Computed values

Q: What does ωB97M-V//ωB97X-D3(BJ) give for the gas-phase ligand exchange Pt(acac)2 + AlCl3 → Pt(acac)Cl + Al(acac)Cl2 (acac: acetylacetonate) (remark: not checked against measurements)?
A: The ΔH_r(T = 298 K) is -30.6 kJ/mol, the Gibbs free energy of the products relative to the reactants at 100 °C and 1 bar is -49.6 kJ/mol, the Gibbs free energy of the products relative to the reactants at 200 °C and 1 bar is -54.6 kJ/mol, the Gibbs free energy of the products relative to the reactants at 300 °C and 1 bar is -59.5 kJ/mol and the Gibbs free energy of the products relative to the reactants at 400 °C and 1 bar is -64.4 kJ/mol.

Q: What does PW6B95-D3(BJ)//ωB97X-D3(BJ) give for the vapor-phase oxidative addition (OA) step Co(CH2CHCH2)(CO)2 + SiH2Cl2 → CoH(CH2CHCH2)(SiHCl2)(CO)2 (remark: the same calculation in ωB97M-V missed its lab check on transition metals' reaction enthalpies; a species has a lower, rearranged form; the bond is only partly broken in the product)?
A: The ΔH_r(T = 298 K) is -38.5 kJ/mol.

Q: What does ωB97M-V//ωB97X-D3(BJ) give for the gas-phase reaction Ru(EtCp)2 + C6H5OH → Ru(OC6H5)(EtCp) + EtCpH (second reactant: a molecular model of a phenolic hydroxyl; surface modeled: an oxidised carbon mask, or a resist; EtCpH: 1-ethylcyclopentadiene) (remark: not checked against measurements; the new group bends back onto the metal, which a surface may not allow)?
A: The ΔH_r(T = 298 K) is 226.8 kJ/mol, the Gibbs free energy of the products relative to the reactants at 100 °C and 1 bar is 219.3 kJ/mol, the Gibbs free energy of the products relative to the reactants at 200 °C and 1 bar is 217.6 kJ/mol, the Gibbs free energy of the products relative to the reactants at 300 °C and 1 bar is 215.9 kJ/mol and the Gibbs free energy of the products relative to the reactants at 400 °C and 1 bar is 214.3 kJ/mol.

Task: estimate the CCSD(T)//PBE0-D3(BJ) result for the gas-phase reaction SiMe3(NC4H8) + NH3 → SiMe2(NH2)(NC4H8) + CH4 (NC4H8: pyrrolidino).
Answer: 298 K reaction enthalpy -65.3 kJ/mol

Task: estimate the CCSD(T)//ωB97X-D3(BJ) result for the gas-phase protolysis SiHCl3 + HCOOH → SiHCl2OCHO + HCl.
Answer: ΔH_r(T = 298 K) -1.3 kJ/mol

Task: estimate the rev-vdW-DF2//PBE0-D3(BJ) result for the gas-phase reaction CH3CH(OH)CH2NCH2 → CH3CH(CH2)OH + CH2N (remark: not checked against measurements).
Answer: ΔH_r(T = 298 K) 314.3 kJ/mol

Q: What does ωB97M(2)//PBE0-D3(BJ) give for the gas-phase reaction SeH(nPr) → SeH2 + propene (remark: not checked against measurements)?
A: The 298 K reaction enthalpy is 78.4 kJ/mol.

Task: estimate the rev-vdW-DF2//PBE0-D3(BJ) result for the gas-phase reaction CH2C(NH2)NH2 → CH2C(NH)NH2 + H.
Answer: ΔH_r(T = 298 K) 354.6 kJ/mol

Task: estimate the ωB97M-V//ωB97X-D3(BJ) result for the gas-phase reaction NiCl2 + HCOOH → Ni(HCOO)Cl + HCl (remark: this method missed its lab check on transition metals' reaction enthalpies).
Answer: ΔH_r(T = 298 K) 0.9 kJ/mol, Gibbs free energy of the products relative to the reactants at 100 °C and 1 bar 0.8 kJ/mol, Gibbs free energy of the products relative to the reactants at 200 °C and 1 bar 0.7 kJ/mol, Gibbs free energy of the products relative to the reactants at 300 °C and 1 bar 0.5 kJ/mol and Gibbs free energy of the products relative to the reactants at 400 °C and 1 bar 0.3 kJ/mol

Task: estimate the PBE0-D3(BJ) result for the gas-phase reaction Hf(NMe2)3(O2CH) → HfH(NMe2)3 + CO2 (remark: not checked against measurements).
Answer: 298 K reaction enthalpy 174.6 kJ/mol and entropy of reaction at 298 K and 1 bar 142 J/(mol K)

Task: estimate the ωB97M(2)//PBE0-D3(BJ) result for the gas-phase reaction SiMe2(NMe2)2 + NH3 → SiMe(NH2)(NMe2)2 + CH4.
Answer: 298 K reaction enthalpy -67.4 kJ/mol

Task: estimate the PBE0-D3(BJ) result for the gas-phase reaction AlF3 + NH3 → AlF2(NH2) + HF (remark: not checked against measurements).
Answer: 298 K reaction enthalpy 69.5 kJ/mol and entropy of reaction at 298 K and 1 bar 3 J/(mol K)